Computed values

Q: What does DD-r2SCAN give for the complex formed by an O monovacancy and substitutional W on the Hf site in monoclinic HfO2 [P2_1/c] (4-fold Hf-coordinated O site, mean distance 2.20 Å, total magnetic moment 2 μB for q = 0 and 3 μB for q = -1, metastable configuration for q = -1) (remark: such values missed their lab check)?
A: The vertical optical emission energy, conduction band to defect, charge 0 before capture is 0.07 eV and the optical ionization energy (vertical) for electron detrapping from charge -1 is 1.73 eV.

Task: estimate the r2SCAN result for substitutional As on the O site in baddeleyite (ZrO2) (3-fold Zr-coordinated O site, mean distance 2.09 Å, total magnetic moment 0 μB for q = +5 and 1 μB for q = +4, metastable configuration for q = +4) (remark: it has rearranged away from the named sites; one charge is never the lowest (negative U); such energies were too low in their lab check).
Answer: vertical optical emission energy, conduction band to defect, charge +5 before capture 1.14 eV

Q: What does DD-r2SCAN give for Sc on Si's site in 3C-SiC [F-43m] (net spin 1 μB at charge 0 and 0 μB at charge -1) (remark: such values missed their lab check)?
A: The vertical optical emission energy, conduction band to defect, charge 0 before capture is 1.36 eV, the optical ionization energy (vertical) for electron detrapping from charge -1 is 2.31 eV, the vertical transition energy for radiative hole capture, initial charge state -1 is 0.29 eV and the vertical optical ionization energy, hole to the valence band, initial charge state 0 is 1.24 eV.